Computed values

Compound	Symmetry	System	Theory	Change in volume [%]
hexagonal NbWCd₂N₄	P6̄m2	under an applied pressure of 5 GPa	DFT-r2SCAN	-2.083
wurtzite gallium phosphide	-	under an applied pressure of 4 GPa	DFT-HSE06	-4.055
tetragonal silver aluminum telluride (AgAlTe₂)	I4̄2d	under an applied pressure of 1.5 GPa	DFT-HSE06	-3.017
trigonal Al₂CuCo₃	P3m1	under an applied pressure of 6 GPa	DFT-PBEsol	-3.452